Formula  Symmetry  Case  Functional  Remark  Result
ε-Ag<sub>3</sub>Sn  Pmmn, #59  In<sub>Sn</sub>, 12.5% In  PBE  -  near-Fermi-level density of states (DOS, window half-width ≈ 0.4 eV) 0.279 states/eV per atom
Mo<sub>4</sub>Cr<sub>4</sub>CN<sub>7</sub>  P3m1, #156  In<sub>Cr</sub> (site 4 of 4), 25% In  rev-vdW-DF2  doubtful  near-Fermi-level density of states (DOS, window half-width ≈ 0.4 eV) 0.518 states/eV per atom
SnGe<sub>4</sub>  C2/m, #12  -  PBEsol  -  near-Fermi-level density of states (DOS, window half-width ≈ 0.4 eV) 0.071 states/eV per atom
Pd<sub>2</sub>Cd<sub>3</sub>HgAl<sub>2</sub>  Pm, #6  -  PBEsol  -  near-Fermi-level density of states (DOS, window half-width ≈ 0.4 eV) 0.326 states/eV per atom; mixing energy relative to PdCd<sub>2</sub>Al and PdHg<sub>2</sub>Al in the Pm structure 8.354 meV atom⁻¹
ZrTiSi2  P21/m  Zn substituting for Si (next to 2 Si, 4 Ti and 3 Zr), under +1% of biaxial strain in the (100) plane (on the ordered crystal's own axes), 25% Zn  PBEsol  -  near-Fermi-level density of states (DOS, window half-width ≈ 0.4 eV) 0.598 states/eV per atom
zinc silicon diphosphide (ZnSiP<sub>2</sub>)  P3m1, #156  -  PBE  -  near-Fermi-level density of states (DOS, window half-width ≈ 0.4 eV) 0.203 states/eV per atom
TiAl<sub>2</sub>  Cmcm, #63  neutral V<sub>Al</sub> (next to 6 Al and 6 Ti), 36-atom cell  r2SCAN  -  near-Fermi-level density of states (DOS, window half-width ≈ 0.4 eV) 0.649 states/eV per atom
monoclinic ordered MoS₀.₂₅Se₀.₂₅Te₁.₅  No. 6  -  r2SCAN  -  near-Fermi-level density of states (DOS, window half-width ≈ 0.4 eV) 0.318 states/eV per atom
Nb2CP  P63/mmc  As substituting for P, 1 in 8  r2SCAN  -  near-Fermi-level density of states (DOS, window half-width ≈ 0.4 eV) 0.331 states/eV per atom
Re<sub>3</sub>MoO<sub>12</sub>  P4/mmm, #123  -  r2SCAN  -  near-Fermi-level density of states (DOS, window half-width ≈ 0.4 eV) 0.201 states/eV per atom
Li3Au2F5  Immm  -  PBE  -  near-Fermi-level density of states (DOS, window half-width ≈ 0.4 eV) 0.238 states/eV per atom
IrCo  R-3m, #166  neutral V<sub>Ir</sub>, under -1.5% of biaxial strain in the (0001) plane ({111} on the underlying cubic axes), 32-atom cell  PBE  not the ground state  near-Fermi-level density of states (DOS, window half-width ≈ 0.4 eV) 1.430 states/eV per atom; near-E<sub>F</sub> spin polarization -18.84 %; total spin moment per cell 27.5 μ_B; maximum site-projected spin moment 1.651 μ_B
dinickel phosphide (Ni<sub>2</sub>P)  P-62m, #189  -  LDA (VWN)  -  near-Fermi-level density of states (DOS, window half-width ≈ 0.4 eV) 0.558 states/eV per atom
Ti<sub>2</sub>AlGaO<sub>6</sub>  R3, #146  -  PBEsol  -  near-Fermi-level density of states (DOS, window half-width ≈ 0.4 eV) 0.499 states/eV per atom; near-E<sub>F</sub> spin polarization 95.29 %; maximum site-projected spin moment 0.672 μ_B; mixing energy relative to TiAlO<sub>3</sub> and TiGaO<sub>3</sub> in the R3c structure 3.180 meV atom⁻¹
Ge<sub>2</sub>Si<sub>9</sub>C  P3m1, #156  -  GFN1-xTB (tight binding)  doubtful: the average over energy may be far from the value at the Fermi level itself, and can even change the other way  near-Fermi-level density of states (DOS, window half-width ≈ 0.4 eV) 0.154 states/eV per atom
RhIr<sub>3</sub>O<sub>8</sub>  Cmmm, #65  neutral Rh<sub>Ir</sub> (site 2 of 2), 24-atom cell  LDA  -  near-Fermi-level density of states (DOS, window half-width ≈ 0.4 eV) 0.471 states/eV per atom
TaMoS<sub>3</sub>Se  P3m1, #156  neutral Mo<sub>S</sub> (site 1 of 3), 24-atom cell  rev-vdW-DF2  -  near-Fermi-level density of states (DOS, window half-width ≈ 0.4 eV) 0.241 states/eV per atom
Sn3SiGe4  P3m1  neutral Sn vacancy (site 1 of 3), 32-atom cell  r2SCAN+rVV10  -  near-Fermi-level density of states (DOS, window half-width ≈ 0.4 eV) 0.225 states/eV per atom
Ca<sub>3</sub>LaSi<sub>8</sub>  P-4m2, #115  -  PW91  -  near-Fermi-level density of states (DOS, window half-width ≈ 0.4 eV) 0.289 states/eV per atom
Sn<sub>2</sub>GeSi  Pmm2, #25  As<sub>Sn</sub> (next to 2 Ge and 2 Sn), under +0.5% of biaxial strain in the (001) plane ({001} on the underlying tetragonal axes), 25% As  optB88-vdW  -  near-Fermi-level density of states (DOS, window half-width ≈ 0.4 eV) 0.320 states/eV per atom
Te  P4/mmm  -  PBE+D3  -  near-Fermi-level density of states (DOS, window half-width ≈ 0.4 eV) 0.585 states/eV per atom
TaSiC<sub>2</sub>  P3m1, #156  In<sub>Ta</sub> (site 2 of 4), 25% In  r2SCAN  -  near-Fermi-level density of states (DOS, window half-width ≈ 0.4 eV) 0.231 states/eV per atom
elemental tantalum (Ta)  Im-3m, #229  Nb<sub>Ta</sub>, 1 in 32  PBE  -  near-Fermi-level density of states (DOS, window half-width ≈ 0.4 eV) 1.247 states/eV per atom
TiPtSe<sub>4</sub>  P-3m1, #164  neutral V<sub>Se</sub> (site 1 of 4), 36-atom cell  GFN1-xTB (tight binding)  -  near-Fermi-level density of states (DOS, window half-width ≈ 0.4 eV) 0.755 states/eV per atom
MgCu2-type SrAl<sub>2</sub>  Fd-3m, #227  -  r2SCAN  doubtful: the average over energy may be far from the value at the Fermi level itself, and can even change the other way  near-Fermi-level density of states (DOS, window half-width ≈ 0.4 eV) 0.505 states/eV per atom
Ti<sub>2</sub>Ni<sub>2</sub>PtSi  P2<sub>1</sub>/m, #11  -  PBEsol  -  near-Fermi-level density of states (DOS, window half-width ≈ 0.4 eV) 0.800 states/eV per atom
Zr<sub>3</sub>TiN<sub>4</sub>  Pm-3m, #221  -  optB88-vdW  -  near-Fermi-level density of states (DOS, window half-width ≈ 0.4 eV) 0.402 states/eV per atom
RbAg<sub>4</sub>In<sub>6</sub>  P-6m2, #187  -  r2SCAN+D3(BJ)  -  near-Fermi-level density of states (DOS, window half-width ≈ 0.4 eV) 0.305 states/eV per atom
W<sub>2</sub>GeSi<sub>3</sub>  Fdd2, #43  -  PBE  -  near-Fermi-level density of states (DOS, window half-width ≈ 0.4 eV) 0.154 states/eV per atom
Ni<sub>2</sub>SbTe<sub>2</sub>  P6<sub>3</sub>/mmc, #194  Mn<sub>Ni</sub>, 25% Mn  PBE  -  near-Fermi-level density of states (DOS, window half-width ≈ 0.4 eV) 0.588 states/eV per atom; near-E<sub>F</sub> spin polarization -6.87 %; total spin moment per cell 3.086 μ_B; maximum site-projected spin moment 3.011 μ_B
hcp Al  P63/mmc  Mn substituting for Al, 1 in 48  PBEsol  -  near-Fermi-level density of states (DOS, window half-width ≈ 0.4 eV) 0.422 states/eV per atom; near-E<sub>F</sub> spin polarization -3.94 %; total spin moment per cell 2.399 μ_B; maximum site-projected spin moment 2.438 μ_B
Ni<sub>2</sub>Pt<sub>2</sub>GeSi<sub>3</sub>  Pm, #6  -  PBE  -  near-Fermi-level density of states (DOS, window half-width ≈ 0.4 eV) 0.311 states/eV per atom; mixing energy relative to Pt<sub>4</sub>GeSi<sub>3</sub> and Ni<sub>4</sub>GeSi<sub>3</sub> in the Pm structure 15.24 meV atom⁻¹